Calculated properties

CaO8Ti2W [C2/m, No. 12], (110) surface plane, film 14.1 angstroms in thickness
functional: DFT-HSE06
avg. NN distance rNN: 1.850 Å
z_max − z_min of the slab's atomic positions: 12.87 Å
closest atom–atom distance: 1.669 Å

GaPd2Sr2 [Immm, No. 71], (100) surface plane, film 4.3 angstroms in thickness
functional: DFT-r2SCAN
avg. NN distance rNN: 2.689 Å
z_max − z_min of the slab's atomic positions: 2.663 Å
closest atom–atom distance: 2.387 Å